{"formula": "SrAg2", "sg": "Imma", "case": "(110) surface, 10.1 Å film", "xc": "DFT-r2SCAN", "workfunction [eV]": 3.12}